Computed values

Calculations on the V5Co (010) surface in #65 (18.3 Å thick film) with HISS yield a work function of 5.11 eV.